F/NH-terminated a-Si3N4 (4.3 F/nm², 4.3 NH/nm²), etch step (*N)2SiF2 + FNO(g) → (*N)SiF3 + *N(NO) (FNO breaking the Si-N back bond; once the site has reacted with 1 HF), Si center, neighbors before reaction F (1.58 Å), F (1.58 Å), N (1.72 Å) and N (1.74 Å), scission of the 1.72 Å bond, 1.16 nm² cell | r2SCAN+rVV10 (remark: its edge-sharing tetrahedra may be unusually reactive; one patch of a glass that a learned potential made; one site of one small amorphous model; the surface is metastable, as it has a lower form) | ΔZPE of reaction, from isolated reactants to product: 0.08 eV
cubic AsIn (F-43m, No. 216), Ta substitutional on In (Ta_In), q = +2, n_def = 1 × 10²⁰ cm⁻³, no scattering by free carriers | PBEsol (partly with r2SCAN force constants) + T-matrix and Boltzmann transport (remark: the same calculation in r2SCAN missed its lab check on dopants that give free carriers; the defect's scattering is probably a little low; the change in the bonds probably reaches beyond the atoms calculated; from a small supercell, whose images affect the defect strongly; the host's gap nearly or wholly closes in this functional) | loss of lattice thermal conductivity (LTC) at room temperature: 47 % | 300 K thermal resistivity rise due to defects: 42 m K/kW
slab model of the orthorhombic Pca21 Hf0.5Zr0.5O2 (011) surface (free-standing, 8 cation layers), polar axis c, Hf and Zr in alternate planes, with 1 × (O²⁻ added on the positive face and O²⁻ taken off on the negative face) per 37 Å² cell | one-shot HSE06 on r2SCAN+rVV10 orbitals and geometries (remark: not checked against measurements; it may have no barrier to the lower form; only metastable; the k-mesh can miss a band edge) | bulk-referenced electron affinity (positive polarization face): 2.18 eV | electron affinity from the bulk CBM at the negative polar surface: 0.72 eV
wurtzite AlN (P6_3mc, No. 186), O–O defect pair (O_N–O_N), net charge -2 e | r2SCAN (remark: leaves out electrons in basins with no nucleus) | Al Bader charge (one atom, 1.7 Å from the defect center): 1.97 e | Al Bader charge (one atom, 2.0 Å from the defect center): 2.45 e | Al Bader charge (one atom, 2.2 Å from the defect center): 2.28 e | Al Bader charge (one atom, 2.4 Å from the defect center): 2.42 e | Al Bader charge (one atom, 2.6 Å from the defect center): 1.33 e | N Bader charge (one atom, 2.7 Å from the defect center): -2.38 e
SiCl4 adsorbed on single-layer WSe2 without a substrate, associative (non-dissociative) adsorption at 0.66 nm⁻² | r2SCAN+rVV10 | total Bader charge summed over the adsorbate atoms, net of nuclear charge: -0.01 e | ΔE_vac on adsorption: -0.05 eV
gaseous TaH2⁻, triplet, anion of: tantalum dihydride | ωB97X-D3(BJ) (remark: a ground state's spin is unsure) | net Hirshfeld charge on the Ta atom: -0.49 e | Hirshfeld net atomic charge on each hydrogen: -0.26 e | integrated spin density on the Ta atom (Hirshfeld partitioning): 1.94 | Hirshfeld spin density on each hydrogen atom: 0.03
InGaZnO4 (amorphous, quench rate = 3 K/ps), Ga atom (bonded to 5 O; 2.20 Å from the defect) at an O vacancy (charge +2; the missing O was bonded to 1 In, 1 Ga and 2 Zn; nearest metals Zn at 2.1 Å, Zn at 2.2 Å, Ga at 2.2 Å, In at 2.3 Å and Ga at 2.9 Å) | r2SCAN (remark: not checked against measurements; a learned potential made the glass; without the cell's charged background, about 0.2 eV higher per unit of positive charge; with the core hole its sign may differ) | Ga 1s binding energy shift without final-state effects, relative to the Ga average in the defect-free film: 0.03 eV | initial-state ΔBE(Ga 1s) vs. the same atom without the defect: 0.09 eV
polar orthorhombic (Pca21) HfO2 with Gd on 3.12% of the cation sites and Ta on 3.12% of the cation sites, stress-free, one quasi-random Hf30GdTaO64 cell, uniform polarization reversal with the polar and spacer layers swapping roles | HSE06 on r2SCAN+rVV10 geometries (remark: another path to the same state is lower; 4f levels left out) | calculated VBM–CBM gap (at the transition state): 5.82 eV
wurtzite Al0.75Sc0.25N doped with 12.5% B on the cation sites, fully relaxed, single Al30Sc12B6N48 SQS | r2SCAN+rVV10 | mean qB(Al): 2.49 e | mean qB(B): 2.25 e | mean qB(Sc): 1.89 e | mean qB(N): -2.31 e
gaseous HfF2Cl2⁻, doublet, anion of: dichlorodifluorohafnium | ωB97X-D3(BJ) | net Hirshfeld charge on the Hf atom: 0.42 e | Hirshfeld net atomic charge on each fluorine: -0.34 e | Hirshfeld net atomic charge on each chlorine: -0.37 e | integrated spin density on the Hf atom (Hirshfeld partitioning): 0.88 | Hirshfeld spin density on each fluorine atom: 0.02 | Hirshfeld spin density on each chlorine atom: 0.04
gas-phase reaction MoCl(OH)4 → MoCl(OH)3 + OH | a collision-limit estimate on PBE0-D3(BJ) (remark: not checked against measurements) | log10 of an upper bound on the high-pressure rate constant in s⁻¹ at 200 °C: -15.0 | log10 of an upper bound on the high-pressure rate constant in s⁻¹ at 300 °C: -9.2 | log10 of an upper bound on the high-pressure rate constant in s⁻¹ at 400 °C: -5.2
rearranged F-containing amorphous HfO2 after replacement of 3.3 O/nm² with 2 F each, periodic surface cell, 1.20 nm² in area | r2SCAN+rVV10 (remark: a rebuilt layer, which a real surface needn't reach; one patch of a glass that a learned potential made; the slab may be too thin) | VBM of the upper half of the slab vs. vacuum: -8.93 eV | LUMO energy of the top half of the slab with respect to the vacuum level: -3.75 eV
non-crystalline In–Ga–Zn oxide with [In]:[Ga]:[Zn] = 2:1:2, H atom (of a hydroxyl; nearest O at 0.967 and 2.35 Å; its O has Zn at 2.08 Å (which has 5 O), In at 2.29 Å (4 O)) at interstitial H (charge -1; as a hydroxyl; nearest metals Zn at 2.5 Å, In at 2.7 Å, Ga at 2.7 Å, Ga at 2.9 Å and Ga at 3.0 Å) | LAK on r2SCAN geometries (remark: such values missed their lab check, which had only other elements; a learned potential made the glass; it may ionize in a larger cell; metals trap two of the electrons, and in HSE06 such forms are almost never as stable as charge +1; includes a lasting rearrangement of the glass) | ²H NMR quadrupolar coupling parameter C_Q: 0.303 MHz | ηQ: 0.02
the fourth transition state in the aqueous cleavage of the Si-N bond of SiF3-N(SiH3)2 (a cluster model of silicon nitride) by water (helped by NH4⁺), 3 further explicit waters, etchant at 1 mol/L, associative path; at this point: Si-N breaks | ωB97M-V/SMD//B3LYP-D4 | bond order (Wiberg) of the Si–N linkage to the departing fragment: 0.25 | IAO-derived charge of the silicon center: 2.03 e | IAO charge on the leaving N: -1.13 e
a shorted capacitor of tetragonal (P4mm) PbTiO3 (001) between RuO2-ended SrRuO3(001) electrodes, 21 cation planes thick, ending in PbO, cubic perovskite SrRuO3 strained to fit the film, abrupt single-domain model, planes counted from the interface that the polarization points away from | r2SCAN+rVV10 (remark: not checked against measurements) | local density of states at the Fermi energy in cation plane 13: 8e-08 per eV per cation | local density of states at the Fermi energy in cation plane 14: 2.4e-06 per eV per cation | local density of states at the Fermi energy in cation plane 15: 1.2e-06 per eV per cation | local density of states at the Fermi energy in cation plane 16: 5.6e-05 per eV per cation | local density of states at the Fermi energy in cation plane 17: 5.2e-05 per eV per cation | local density of states at the Fermi energy in cation plane 18: 0.0018 per eV per cation
clean ruthenium (0001) surface, reaction [C4H10O3P]H* + HfI4 → [C4H10O3P]HfI3* + HI at a full inhibitor layer of butylphosphonic acid (bound by BuPO3H2 → PC4H10O3* + ½ H2; 5.7 per nm²), 1.57 nm² periodic slab, gas held at 10 Pa | transition-state theory on rev-vdW-DF2//r2SCAN+rVV10 (remark: not checked against measurements; from a constrained structure, not a true saddle; the reference layer relaxed to a lower form; with estimated vibrations) | Arrhenius parameter Ea for the rate constant from the adsorbed state at 250 °C: 4.12 eV | log10 of the forward rate constant from the adsorbed state (s⁻¹) at 250 °C: -27.3 | log10 of the probability of reaction per gas-surface collision at 250 °C: -40.3
AlEt3 adsorbed on hydroxylated anatase TiO2(001), with 4.7 terminal OH per nm², coverage 0.78 per nm², intact | ωB97M-V//r2SCAN+rVV10 (remark: not checked against measurements; the real surface's reconstruction is left out; counts from the monomer, though the vapour can be largely dimers) | adsorption energy, defined as E(adsorbate/surface) − E(surface) − E(free adsorbate): -1.48 eV
gas-phase GaH2(NH3) fragmentation yielding GaH2 and NH3 | r2SCAN-D4//ωB97X-D3(BJ) (remark: not checked against measurements) | dissociation energy at 0 K: 0.76 eV
corundum (Al2O3), Pt substitutional on Al (Pt_Al), +1 charge state, 1 × 10²⁰ defects per cm³, excluding scattering by free carriers, isotropic average | r2SCAN + T-matrix and Boltzmann transport (remark: this method missed its lab check on dopants that give free carriers; the defect's scattering is probably a little low) | phononic thermal conductivity kph at 200 K: 38.6 W/(m K) | phononic thermal conductivity kph at 400 K: 19.8 W/(m K) | phononic thermal conductivity kph at 600 K: 13.9 W/(m K)
HfO2 in the polar orthorhombic Pca2_1 structure with Ta replacing 12.5% of the cations and 3.12% of the cation sites left empty for charge compensation, fully relaxed, single Hf27Ta4O64 SQS | r2SCAN+rVV10 (remark: not checked against measurements) | Hill average of the bulk modulus, KH: 208 GPa | shear modulus (Voigt–Reuss–Hill average): 113 GPa
gaseous GaMe(SH), name: methyl(sulfanyl)gallium | binary-encounter-Bethe (BEB) theory on Hartree-Fock orbitals with an ωB97M-V threshold (remark: not checked against measurements) | electron collisional ionisation rate coefficient in a Maxwellian plasma with kT_e = 2 eV: 5.9e-16 m³/s | electron collisional ionisation rate coefficient in a Maxwellian plasma with kT_e = 3 eV: 3.6e-15 m³/s | electron collisional ionisation rate coefficient in a Maxwellian plasma with kT_e = 5 eV: 1.9e-14 m³/s | electron collisional ionisation rate coefficient in a Maxwellian plasma with kT_e = 10 eV: 8.4e-14 m³/s
S substituting for Ni at the (011) twin boundary in MnP-type NiSi, one solute atom per 0.66 nm² | PBEsol (remark: not checked against measurements) | free-surface minus interface segregation energy per solute atom (Rice-Wang, negative = embrittling), with the solute at its as-cleaved surface site: -1.82 eV
a single Mg adatom on Si(111), with one CH3 on each top Si atom | r2SCAN+rVV10 (remark: this method missed its lab check on metal adatoms) | E_ads (vs. isolated atom, negative = bound): -0.112 eV
monoclinic Ga2O3, O–H defect pair (O_i–H_i), charge -1, atom: Ga with 5 O at 1.88 to 1.94 Å, 1.9 Å from the defect | PBEsol ΔSCF on r2SCAN geometries (remark: such values missed their lab check, which had only other elements) | Ga 2p core-level shift relative to the same site in the perfect crystal: -0.81 eV | Ga 2p core-level shift with respect to the site-averaged pristine bulk value: -0.74 eV
Br–Zr pair (neutral atoms, isolated), lowest state found, impact parameter b = 0, vs. Ecm | scalar-relativistic LDA (remark: not checked against measurements) | minimum interatomic separation R_min in a collision at 1 eV: 1.808 Å | minimum interatomic separation R_min in a collision at 3 eV: 1.750 Å | minimum interatomic separation R_min in a collision at 10 eV: 1.616 Å | minimum interatomic separation R_min in a collision at 30 eV: 1.417 Å | minimum interatomic separation R_min in a collision at 100 eV: 1.138 Å | minimum interatomic separation R_min in a collision at 300 eV: 0.874 Å
amorphous oxide of In and Zn in the atomic ratio 1:3, O atom (bonded to 4 Zn; 3.62 Å from the defect) at interstitial H (charge +1; as a hydroxyl; nearest metals Zn at 2.4 Å, Zn at 2.5 Å, Zn at 2.5 Å, Zn at 2.5 Å and In at 2.6 Å) | r2SCAN (remark: not checked against measurements; a learned potential made the glass; without the cell's charged background, about 0.2 eV higher per unit of positive charge; with the core hole its sign may differ) | O 1s binding energy shift without final-state effects, relative to the O average in the defect-free film: 0.15 eV | initial-state ΔBE(O 1s) vs. the same atom without the defect: -0.03 eV
gaseous C2H5, name: ethyl radical | ωB97M-V//ωB97X-D3(BJ) | AIE: 7.99 eV
adsorbate-free Cu(111), surface Cu atom (bonded to 9 Cu, and to Al of the adsorbate; 0.1 Å below the adsorbate-free surface's top heavy atom) beside intact adsorbed AlCl3, adsorbate coverage of 1.14 per nm² | r2SCAN ΔSCF on r2SCAN+rVV10 geometries (remark: its lab check passed, but had no case like this) | Cu 2p3/2 binding energy (referenced to the Fermi level, calibrated to one measured line): 932.96 eV | Cu 2p3/2 binding energy shift relative to the substrate peak: 0.16 eV | initial-state contribution to the substrate-referenced copper 2p3/2 binding-energy shift: 0.19 eV | Cu 2p3/2 final-state shift vs. the substrate line: -0.03 eV
Zr (P63/mmc), Ru on Zr's site | optB86b-vdW on r2SCAN geometries (remark: not checked against measurements) | Ru defect formation energy (reference: elemental bulk Ru): 0.15 eV
an extra O atom in amorphous Ta50C25N25, mean over cells, without zero-point energy | r2SCAN (remark: not checked against measurements; a saddle's energy may be too low, if the glass itself settled; a most stable site has a host atom moved to another place, and a lower one may have been missed; for H in metallic glasses such barriers are mostly above the measured ones; a learned potential made the glass) | diffusion energy barrier: 2.46 eV
Al3Ni (Pnma, No. 62), Al self-interstitial (Al_i), lowest-energy non-dumbbell interstitial found, in an open site | r2SCAN | Ω_rel (supercell size: 128 sites): 15.6 Å³
clean RuAl(110) surface, surface Ru atom (bonded to 6 Al and 4 Ru, and to Cl of the adsorbate; 0.1 Å above the adsorbate-free surface's top heavy atom; one of 2 alike) beside intact adsorbed SiMe2Cl2, adsorbate coverage of 1.00 per nm² | r2SCAN on r2SCAN+rVV10 geometries (remark: at best metastable, as a reacted form is lower) | Bader atomic charge q(Ru) in the electronic ground state: -1.64 e | final-state Bader charge of Ru, including the core-hole charge: -1.48 e